crystal & symmetry & case & functional & remark & result \\
\hline
the gas-phase abstraction In(CH3)3 + F → In(CH2)(CH3)2 + HF & - & - & r²SCAN-D4//ωB97X-D3(BJ) & the same calculation in ωB97M-V missed its lab check on activation energies; the saddle lies below the separated products & enthalpy of activation at 298 K (doublet pathway, from separated reactants) -194.5 kJ/mol \\
β-Si$_{3}$N$_{4}$(0001) surface with 6.0 NH$_{2}$/nm² and 6.0 NH/nm² & - & reaction N-H* + AlBr3 → N-AlBr2* + HBr (first ligand exchange), 1.50 nm² cell & HSE06-D3(BJ)//r²SCAN+rVV10 & not checked against measurements & ΔE$_{ads}$ of the pre-reaction complex (negative when bound) -2.59 eV; reaction energy with reactants and products at infinite separation -0.74 eV; ΔE$_{rxn}$ (separated reactants → separated products, best site found) -1.06 eV; ΔE (separated reactants → adsorbed products, before desorption) -1.22 eV; volatile by-product desorption energy 0.48 eV \\
Ti$_{2}$CN & I4$_{1}$/amd, no. 141 & single additional Cd atom, an ordered alloy, having taken the site of one N, which it pushed off & DFT (r2SCAN) & - & QTAIM atomic charge q(Cd) -0.11 e; magnetic moment on the Cd atom 0 Bohr magnetons; V$_{rel}$ 27.4 Å^3; d$_{min}$(Cd-N) 2.11 Å; d$_{min}$(Cd-Ti) 2.41 Å \\
elementary step SiH$_{3}$CH$_{3}$* → SiH$_{2}$CH$_{3}$* + H* on the Si termination of CoSi$_{2}$(111) at 5.4 nm⁻² Co precoverage & - & 1.12 nm² cell & optB88-vdW//rev-vdW-DF2 & the same calculation in rev-vdW-DF2 missed its lab check on clean surfaces' barriers; the saddle has no imaginary mode on a rigid slab; it binds differently on the clean surface & TS energy shift, covered minus clean surface, gas-referenced -1.90 eV \\
In adatom on Ag(111) & - & - & transition-state theory on PBEsol with r²SCAN+rVV10's prefactor & the same calculation in r2SCAN+rVV10 missed its lab check on barriers; only a scale, as the barrier is under 3 kT & site-to-site jump frequency per path along the easiest direction at 25 °C 1.6e+11 s⁻¹; site-to-site jump frequency per path along the easiest direction at 100 °C 2.2e+11 s⁻¹; site-to-site jump frequency per path along the easiest direction at 250 °C 3.2e+11 s⁻¹; site-to-site jump frequency per path along the easiest direction at 400 °C 3.9e+11 s⁻¹ \\
TiO$_{2}$ (anatase, 16 f.u.) with Zn on 1 of the Ti sites and F on 2 of the O sites & - & lowest arrangement found, stress-free, space group P-4m2, the ideal anatase cell's axes a ≤ b, single domain at 0 K and fixed strain & r²SCAN+rVV10 with PBEsol's Born charges and ε∞ & this method missed its lab check & orientationally averaged static dielectric constant 44.2; a-axis static dielectric constant 53.5; ε$_{b}$(0) 53.5; static dielectric tensor component ε$_{cc}$ 25.6 \\
prereaction complex for the ligand exchange MoH(O)$_{2}$Br(g) + BH$_{3}$(g) → MoH$_{2}$(O)$_{2}$(g) + BH$_{2}$Br(g) & - & singlet & PW6B95-D3(BJ)//ωB97X-D3(BJ) & not checked against measurements & ΔH(298 K) relative to separated reactants -150.9 kJ/mol \\
amorphous HfO$_{2}$/monolayer WS$_{2}$ stack & - & S vacancy (charge -1; spin moment 1 μB; 1.5 Å into the monolayer WS2 from the interface; nearest its centre are W at 2.3 Å, W at 2.4 Å and W at 2.5 Å) in a stack & PBEsol on HSE06+D3(BJ) geometries & atoms' shifts narrowly missed their lab check; one small model of the interface & initial-state shift in the 1s binding energy of one oxygen atom caused by the defect centered 4.1 Å away -0.06 eV \\
In-Ga-Zn oxide (amorphous, 2:1:3 metal atomic ratio) & - & O atom (bonded to 1 In and 3 Zn; 3.41 Å from the defect) at an O vacancy (charge +2; the missing O was bonded to 2 In and 1 Zn; nearest metals Zn at 2.1 Å, In at 2.4 Å, In at 2.8 Å, Zn at 3.1 Å and Zn at 3.1 Å) & DFT (r2SCAN) & such values missed their lab check; a learned potential made the glass; includes a lasting rearrangement of the glass & ¹⁷O NMR quadrupolar coupling parameter C_Q 3.60 MHz; quadrupole asymmetry parameter η 0.31 \\
α-quartz SiO$_{2}$ & - & Al$_\text{Si}$–H$_\text{i}$ center, net spin 1 μB at charge -1 and 0 μB at charge -2 & DFT (r2SCAN) & one charge is never the lowest (negative U); the pair isn't bound at some charges & total mass-weighted distortion ΔQ (-1/-2) 4.46 amu^½ Å; largest single-atom relaxation between charge states -1 and -2 1.19 Å \\
the reaction N(CH3)2* → CH3NCH2* + H* on Al-terminated Al3Ta(110) precovered with 17.2 Al per nm² & - & 1.4 nm² cell & RPBE//rev-vdW-DF2 & not checked against measurements; the surface itself rearranges & surface reaction energy ΔE, each adsorbate in its own cell 0.98 eV \\
rearranged form of bare monoclinic HfO2(001), then modified (added HCl: 5.7 per nm²) & - & recoil ejection of HfCl2 from the surface, kick along the outward normal to the group HfCl2 as a whole with ligands that it shared with its neighbours, which has 5 Hf-O and 1 Cl-Hf bonds to the surface and whose Hf lies 2.20 Å below the highest atom, 1.06 nm² cell at 0 K, one trajectory after a recoil of 10.75 eV & r²SCAN molecular dynamics & may be off, as the trajectory didn't conserve energy well & potential energy gained by the system at time 19.3 fs 1.47 eV; potential energy gained by the system at time 38.8 fs 2.75 eV; potential energy gained by the system at time 62.8 fs 4.63 eV; potential energy gained by the system at time 92.03 fs 4.90 eV; potential energy gained by the system at time 130.54 fs 7.09 eV; potential energy gained by the system at time 196.28 fs 7.85 eV \\